Calculated properties

When monoclinic ordered Sr0.2Ca0.8Se (C2/m) (at a temperature of 600 K) is calculated with r2SCAN+rVV10, the a-axis κ_ph within one 100 nm crystallite is 3.1 W/m·K, the lattice thermal conductivity along the b axis within a single 100 nm grain is 3.4 W/m·K and the grain-interior phonon thermal conductivity parallel to c at 100 nm grain size is 3.0 W/m·K.

We ran r²SCAN on orthorhombic PtZnCuO4 (Imma) (at a temperature of 600 K) and found that its a-axis κ_ph within one 100 nm crystallite is 6.3 W/m·K, its lattice thermal conductivity along the b axis within a single 100 nm grain is 11 W/m·K and its grain-interior phonon thermal conductivity parallel to c at 100 nm grain size is 4.9 W/m·K.

When tetragonal FeON (I4/mmm) (at a temperature of 300 K) is calculated with r²SCAN, the a-axis κ_ph within one 100 nm crystallite is 7.9 W/m·K, the lattice thermal conductivity along the b axis within a single 100 nm grain is 7.9 W/m·K and the grain-interior phonon thermal conductivity parallel to c at 100 nm grain size is 5.0 W/m·K.

When hexagonal WTiZnBa3O9 (P6_3mc) (at a temperature of 600 K) is calculated with r²SCAN, the a-axis κ_ph within one 100 nm crystallite is 1.4 W/m·K, the lattice thermal conductivity along the b axis within a single 100 nm grain is 1.4 W/m·K and the grain-interior phonon thermal conductivity parallel to c at 100 nm grain size is 1.5 W/m·K.

When triclinic BaBiO5As (P-1) (at a temperature of 300 K) is calculated with r²SCAN, the a-axis κ_ph within one 100 nm crystallite is 1.7 W/m·K, the lattice thermal conductivity along the b axis within a single 100 nm grain is 2.1 W/m·K and the grain-interior phonon thermal conductivity parallel to c at 100 nm grain size is 1.5 W/m·K.

When orthorhombic AgCaP (Pnma) (at a temperature of 300 K) is calculated with r²SCAN, the a-axis κ_ph within one 100 nm crystallite is 1.4 W/m·K, the lattice thermal conductivity along the b axis within a single 100 nm grain is 1.5 W/m·K and the grain-interior phonon thermal conductivity parallel to c at 100 nm grain size is 1.1 W/m·K.

When monoclinic TaGaSrO5 (C2/c) (at a temperature of 300 K) is calculated with r²SCAN, the a-axis κ_ph within one 100 nm crystallite is 3.2 W/m·K, the lattice thermal conductivity along the b axis within a single 100 nm grain is 2.3 W/m·K and the grain-interior phonon thermal conductivity parallel to c at 100 nm grain size is 3.2 W/m·K.

We ran r2SCAN+rVV10 on trigonal MoWSeS3 (P3m1) (at a temperature of 600 K) and found that its a-axis κ_ph within one 100 nm crystallite is 26 W/m·K, its lattice thermal conductivity along the b axis within a single 100 nm grain is 26 W/m·K and its grain-interior phonon thermal conductivity parallel to c at 100 nm grain size is 0.31 W/m·K.

When triclinic CrSr2N3 (P-1) (at a temperature of 600 K) is calculated with r²SCAN, the a-axis κ_ph within one 100 nm crystallite is 1.4 W/m·K, the lattice thermal conductivity along the b axis within a single 100 nm grain is 1.9 W/m·K and the grain-interior phonon thermal conductivity parallel to c at 100 nm grain size is 2.1 W/m·K.

We ran r²SCAN on tetragonal Cu3PSe4 (I-42m) (at a temperature of 300 K) and found that its a-axis κ_ph within one 100 nm crystallite is 1.7 W/m·K, its lattice thermal conductivity along the b axis within a single 100 nm grain is 1.7 W/m·K and its grain-interior phonon thermal conductivity parallel to c at 100 nm grain size is 1.6 W/m·K.

We ran r²SCAN on orthorhombic CuCaO2 (Cmcm) (at a temperature of 300 K) and found that its a-axis κ_ph within one 100 nm crystallite is 4.2 W/m·K, its lattice thermal conductivity along the b axis within a single 100 nm grain is 4.3 W/m·K and its grain-interior phonon thermal conductivity parallel to c at 100 nm grain size is 7.7 W/m·K.

We ran r2SCAN+U on monoclinic CrSc2MnO6 (P2_1/c) (at a temperature of 300 K) and found that its a-axis κ_ph within one 100 nm crystallite is 5.5 W/m·K, its lattice thermal conductivity along the b axis within a single 100 nm grain is 6.4 W/m·K and its grain-interior phonon thermal conductivity parallel to c at 100 nm grain size is 4.2 W/m·K.

We ran r²SCAN on Ba2Ta2TeO10 (Pbca) (at 300 K) and found that its a-axis κ_ph within one 100 nm crystallite is 2.3 W/m·K, its lattice thermal conductivity along the b axis within a single 100 nm grain is 1.2 W/m·K and its grain-interior phonon thermal conductivity parallel to c at 100 nm grain size is 1.8 W/m·K.

We ran r²SCAN on orthorhombic V4Y3GdO16 (C222) (at a temperature of 300 K) and found that its a-axis κ_ph within one 100 nm crystallite is 6.0 W/m·K, its lattice thermal conductivity along the b axis within a single 100 nm grain is 4.2 W/m·K and its grain-interior phonon thermal conductivity parallel to c at 100 nm grain size is 4.2 W/m·K.

We ran r2SCAN+rVV10 on tetragonal VO5P (P4/n) (at a temperature of 600 K) and found that its a-axis κ_ph within one 100 nm crystallite is 5.9 W/m·K, its lattice thermal conductivity along the b axis within a single 100 nm grain is 5.9 W/m·K and its grain-interior phonon thermal conductivity parallel to c at 100 nm grain size is 1.3 W/m·K.

We ran r²SCAN on La2YSbO7 (Imma) (at 300 K) and found that its a-axis κ_ph within one 100 nm crystallite is 1.7 W/m·K, its lattice thermal conductivity along the b axis within a single 100 nm grain is 2.2 W/m·K and its grain-interior phonon thermal conductivity parallel to c at 100 nm grain size is 1.8 W/m·K.